First-principles data

Crystal  System  Theory  Remark  ¹⁷O quadrupolar coupling constant C_Q [MHz]
amorphous InGaZnO4 (cooled at 3 K/ps)  O atom (bonded to 3 In; 2.72 Å from the defect) at an O vacancy holding two H (charge +2; as one H on metal and a hydroxyl; the missing O was bonded to 2 In and 1 Ga; nearest metals Ga at 1.9 Å, In at 2.0 Å, In at 2.3 Å, Ga at 3.3 Å and Zn at 3.6 Å)  HSE06 on r2SCAN geometries  such values missed their lab check; a learned potential made the glass  3.61